{"formula": "CuRhSe4", "sg": "C2/m", "xc": "DFT-r2SCAN", "density of states at the Fermi level [per eV per atom]": 0.26}
{"formula": "Er5Ni2In4", "sg": "Pbam", "xc": "DFT-r2SCAN", "electric field gradient Vzz at Ni [×10²¹ V/m²]": 5.32, "Ni-site field-gradient asymmetry parameter": 0.37, "unsigned quadrupole coupling constant (QCC) of Ni [MHz]": 20.9, "highest nuclear quadrupole resonance frequency of nickel [MHz]": 10.7}
{"formula": "CsAgAmTe3", "sg": "Cmcm", "xc": "r²SCAN+rVV10", "unsigned on-site spin magnetic moment (Am, w/ SOC) [μB]": 5.83, "unsigned on-site spin magnetic moment (Te, w/ SOC) [μB]": 0.17}
{"formula": "Cs5PaS5", "sg": "C2", "xc": "r²SCAN+rVV10", "S 3p-band center vs. VBM (occupied states) [eV]": -1.03}
{"formula": "Sr4RuNbO8", "sg": "Cmmm", "xc": "DFT-HSE06", "computed band gap [eV]": 1.5}
{"formula": "CuPd2Te4", "sg": "C2/m", "xc": "DFT-r2SCAN", "real part of the relative permittivity at 633 nm": -17, "ε2 at 633 nm": 12}
{"formula": "SrPb2P2", "sg": "R-3m", "xc": "DFT-HSE06", "computed band gap [eV]": 0.4}
{"formula": "KAgF4", "sg": "I4/mcm", "expt.": "density = 3.81 g/cm³ (KBrF4 type, powder, X-ray density)", "xc": "DFT-r2SCAN", "formation energy relative to the convex hull [meV/atom]": 0.0, "cohesive energy (E_coh) [eV per atom]": 3.13, "ρ_calc [g/cm^3]": 3.75}
{"formula": "WPt12Cu3", "sg": "P4/mmm", "xc": "DFT-r2SCAN", "ρ × λ (worst axis) [×10⁻¹⁶ Ω m²]": 20.0}
{"formula": "Sc8GeP3Te4", "sg": "R-3m", "xc": "DFT-r2SCAN", "ΔHf [eV per atom]": -1.5}
{"formula": "Cs2NaScP2", "sg": "Ibam", "xc": "r²SCAN with spin–orbit coupling", "valence-band spin splitting Δv [meV]": 0.00, "valence-band spin-splitting coefficient α [eV Å]": 0.00, "spin splitting of the conduction band [meV]": 0.00, "coefficient α of the linear-in-k spin splitting in the conduction band [eV Å]": 0.00}
{"formula": "TlPF6", "sg": "R-3m", "xc": "DFT-r2SCAN", "average Tl Bader charge [e]": 0.95, "average P Bader charge [e]": 3.99, "average F Bader charge [e]": -0.82}
{"formula": "SrRhIrP2", "sg": "I-4m2", "xc": "DFT-r2SCAN", "unscreened Drude plasma energy [eV]": 4.41, "energy of the lowest plasmon mode [eV]": 17.83, "opaque-surface solar absorptance α_sol [%]": 52, "luminous transmittance of a 10 nm thick film [%]": 42, "bandwidth of hyperbolic dispersion [eV]": 0.00, "average imaginary part of the interband relative permittivity (800–2500 nm)": 15}
{"formula": "MnCr2F8", "sg": "I-42m", "xc": "r²SCAN+U", "net spin moment [μB per atom]": 1.0}
{"formula": "SrMg2Cu9", "sg": "P63/mmc", "xc": "DFT-r2SCAN", "plasma energy [eV]": 4.71, "√⟨v_F²⟩ [×10⁵ m/s]": 5.96, "resistivity–mean free path product (ρλ) [×10⁻¹⁶ Ω m²]": 14.7, "minimum unscreened plasma frequency [eV]": 3.68, "maximum Drude plasma frequency [eV]": 6.29, "ρ0λ along the best axis [×10⁻¹⁶ Ω m²]": 9.38}
{"formula": "Ti6CoIr5", "sg": "Cmmm", "xc": "DFT-r2SCAN", "Ti 3d partial density of states at the Fermi level per eV per Ti atom": 1.08, "Co 3d partial density of states at the Fermi level per eV per Co atom": 0.22, "Ir 5d partial density of states at the Fermi level per eV per Ir atom": 0.31}
{"formula": "La3Zn2In3", "sg": "Cmcm", "xc": "DFT-r2SCAN", "volume [Å^3/atom]": 27}
{"formula": "BaCa2PdO5", "sg": "Immm", "xc": "DFT-r2SCAN", "interband absorption onset energy [eV]": 1.10, "opaque-surface solar absorptance α_sol [%]": 79, "luminous transmittance of a 10 nm thick film [%]": 85, "bandwidth of hyperbolic dispersion [eV]": 0.00, "average imaginary part of the interband relative permittivity (800–2500 nm)": 1.6}
{"formula": "Ag5Au2Zn12", "sg": "C2/m", "xc": "DFT-r2SCAN", "plasma energy [eV]": 6.37, "√⟨v_F²⟩ [×10⁵ m/s]": 10.4, "resistivity–mean free path product (ρλ) [×10⁻¹⁶ Ω m²]": 13.4, "minimum unscreened plasma frequency [eV]": 5.34, "maximum Drude plasma frequency [eV]": 7.08, "ρ0λ along the best axis [×10⁻¹⁶ Ω m²]": 11.0}
{"formula": "ErPN2", "sg": "P21/m", "xc": "DFT-r2SCAN", "ΔHf [eV per atom]": -1.4}
{"formula": "K5Li2NdF10", "sg": "Pnma", "xc": "DFT-r2SCAN", "electron effective mass along the a axis [m0]": 0.57, "effective mass of electrons along the crystallographic b axis [m0]": 0.61, "electron effective mass along c [m0]": 0.61}
{"formula": "YCuAg", "sg": "P21/c", "xc": "DFT-r2SCAN", "ε″ (interband, 3 eV)": 7.5, "ε″ (interband, 5 eV)": 4.8}
{"formula": "Nb2RhPd", "sg": "P4/mmm", "xc": "DFT-r2SCAN", "avg. Bader vol. (Nb) [Å3]": 14.0, "avg. Bader vol. (Rh) [Å3]": 17.3, "avg. Bader vol. (Pd) [Å3]": 18.1}
{"formula": "La2GeSi3", "sg": "Fmmm", "xc": "DFT-r2SCAN", "400–700 nm absorption cross section per volume of a sphere in water in the small-particle limit [μm²/μm³]": 19, "700–1350 nm absorption cross section per volume of a sphere in water in the small-particle limit [μm²/μm³]": 4.3}